Computed values

According to HISS, the (110) surface of IrPdCuGa in F-43m (slab thickness = 4.2 Å) has a vacuum work function of 5.05 eV.
According to HSE06, Ti substituting for Hf in Hf2VRh5 in Pbam (1 in 8) has an electronic DOS in a window of about ±0.4 eV centered on the Fermi energy of 0.436 states/eV per atom.
At the r2SCAN level, Cu3AgGa2Al2Te8 in C2 shows a direction-averaged hole mass m_h (harmonic mean) of 0.210 mₑ and a ΔH_mix relative to Cu2GaAlTe4 (I-42m) and Ag2GaAlTe4 (I-42m) of 4.860 meV/atom.
At the r2SCAN level, a neutral W-site vacancy (VW) in Ti2W in I4/mmm (supercell size: 27 atoms) shows an average outward relaxation of the first-neighbor shell around the defect of -0.075 Å and a maximum host-atom displacement of 0.099 Å.
According to HSE06, a neutral V vacancy in V2CrMn in Fm-3m (32-atom cell, from the pure elements) (remark: doubtful: it includes the strain energy of another functional's geometry) has an energy of formation of 4.97 eV.
At the PBEsol level, MnCu4ZnAl2 in P4/mmm shows an electronic DOS in a window of about ±0.4 eV centered on the Fermi energy of 0.381 states/eV per atom, a spin polarization near the Fermi level of -17.29 % and a largest local spin magnetic moment μ_spin of 3.116 μ_B.
At the PET-OMat-S+D3(BJ) (machine-learned potential) level, Br on the Te site (BrTe) (site 2 of 2) in TaTe2H in R3m (on 1 of 32 sublattice sites) shows an energy of substitution of -0.44 eV.
At the PBE0@PBE level, Ba2TlPCl2 in P-6m2 shows a calculated E_g of 2.01 eV.
According to r²SCAN+D3(BJ), Ga2TeS4 in C2/m has an arithmetic mean of the Voigt and Reuss shear moduli of 16.99 GPa, a Young's modulus E in the Hill approximation of 40.39 GPa and a Poisson's ratio (Voigt–Reuss–Hill average) of 0.189.
At the r2SCAN level, InAl5PAs5 in Cm shows a ΔH_f of -0.60 eV/atom.
At the r2SCAN level, a neutral Al vacancy (site 1 of 3) in Al6PAs5 in C2 (48-atom cell, from the pure elements) shows an energy of formation of 4.80 eV.
At the PBEsol level, Si on the Ge site (SiGe) in LaPd2GeSb in Cmme (on 1 of 6 sublattice sites) shows an electronic DOS in a window of about ±0.4 eV centered on the Fermi energy of 0.426 states/eV per atom.